DFT results

DFT-r2SCAN gives an O atom (bonded to 1 In, 1 Ga and 1 Zn; 2.65 Å from the defect) at an O vacancy (charge 0; the missing O was bonded to 1 In, 1 Ga and 1 Zn; nearest metals In at 1.6 Å, Ga at 1.7 Å, Zn at 1.8 Å, In at 3.7 Å and Zn at 4.0 Å) in amorphous InGaZnO4 of low density (4.75 g/cm³) (remark: not checked against measurements; a learned potential made the glass; with the core hole its sign may differ) an initial-state chemical shift of the O 1s binding energy from its mean in the defect-free film of -0.09 eV and an O 1s BE shift (initial state only, same atom, defective minus pristine) of 0.14 eV.
one-shot HSE06 on r²SCAN+rVV10 orbitals and geometries predicts that a free-standing (011) slab of polar orthorhombic (Pca21) HfO$_{2}$ with 8 cation layers (polarization along c, 1 NH$_{2}$⁻ adsorbed on the positive surface and 1 H⁺ on the negative surface per 37 Å² cell) (remark: this method missed its lab check; sensitive to the arrangement of H; the k-mesh can miss a band edge) has an IP (bulk VBM, P⁺ surface) of 7.91 eV and a bulk-referenced ionization potential of the negatively polarized surface of 6.95 eV.
rev-vdW-DF2 on r²SCAN+rVV10 geometries predicts that single Al adatom on a free-standing h-BN monolayer containing a single B vacancy (remark: not checked against measurements; leaving the opening costs more) has a trans-sheet penetration energy barrier measured from the as-landed position of 0.43 eV.
DFT-HSE06 predicts that near-interface oxygen vacancy in a-Al$_{2}$O$_{3}$/a-InGaZnO$_{4}$ (1.4 Å into the amorphous Al2O3 from interface 2, total charge +1, reaction: H in the O vacancy → the vacancy + H on a nearby anion) (remark: one path at one site in one model; may include a change elsewhere in the stack; the products have a lower arrangement; not checked against measurements) has a reaction energy, ΔE of 1.30 eV.
rev-vdW-DF2 gives the AlBrI$_{2}$* → AlI$_{2}$* + Br* step on the Al-terminated γ-TiAl(110) slab (remark: this method puts whole depositions too far uphill) a ΔE$_{r}$ (each adsorbed species calculated separately) of 0.02 eV.
scalar-relativistic r²SCAN gives a pair of neutral O and Lu atoms in vacuum (lowest electronic state found, unrestricted calculation) a ⟨S²⟩ at 1.1 Å of 0.75, a ⟨S²⟩ at 1.2 Å of 0.75, a ⟨S²⟩ at 1.3 Å of 0.75, a ⟨S²⟩ at 1.4 Å of 0.75 and a ⟨S²⟩ at 1.5 Å of 0.75.
r²SCAN on HSE06 geometries predicts that a substitutional chromium impurity at the silicon site (Cr$_{Si}$) in beta-trisilicon tetranitride (charge -1, spin 3/2, about Cs symmetry, nucleus: N with 2 Si at 1.70 Å and 1 Cr at 1.89 Å, 1.89 Å from the atom with the most spin) has a ¹⁴N nuclear quadrupole coupling constant of -1.53 MHz and a local spin population from Voronoi analysis of 0.031 electrons.
LAK + Boltzmann transport with a constant mean free path gives dizirconium silicide (space group I4/mcm, no. 140) (crystal structure from r2SCAN) (remark: not checked against measurements) a Δρ$_{⊥}$/ρ$_{0}$ (orbital, averaged over three axes, Bλ = 100 T·nm) of 2.2 %, a Δρ$_{⊥}$/ρ$_{0}$ (orbital, averaged over three axes, Bλ = 1000 T·nm) of 67 %, an ordinary (orbital) longitudinal magnetoresistance averaged over three axes at a field–mean-free-path product of 100 T nm of 0.82 % and an ordinary (orbital) longitudinal magnetoresistance averaged over three axes at a field–mean-free-path product of 1000 T nm of 14 %.
harmonic transition-state theory on r²SCAN+rVV10//rev-vdW-DF2 predicts that the reaction Al(C2H5)2(dmap)* → Al(C2H5)(dmap)* + C2H5* on Al/Ni-terminated NiAl(110) (dmap: 1-dimethylamino-2-propoxide) (remark: the same calculation in rev-vdW-DF2 missed its lab check on barriers) has a log10 k$_{f}$(200 °C) in s⁻¹ of 9.5, a log10 k$_{f}$(300 °C) in s⁻¹ of 10.1, a log10 k$_{f}$(400 °C) in s⁻¹ of 10.4, a base-10 logarithm of the per-site reverse rate constant in s⁻¹ at 300 °C and unit coverages of 9.1 and a base-10 logarithm of the reactive sticking coefficient at 300 °C of 0.0.
r²SCAN-D4//ωB97X-D3(BJ) gives the gas-phase dissociative electron attachment e⁻ + Rh(CO)3(NO) → Rh(CO)3⁻ + NO (remark: not checked against measurements) a thermochemical threshold at 0 K of -0.58 eV.
RPBE gives the (103)[010] symmetric tilt grain boundary in θ-CuAl2 (remark: not checked against measurements; sensitive to the k-points) an E$_{GB}$ of 0.355 J/m2.
DFT-HSE06 predicts that an adatom of S on the S face on free-standing monolayer MoSSe (Janus 2H) has a preferred charge state when the Fermi level lies at the middle of the band gap of 0.00 e and a unique stable charge state of 0.00 e.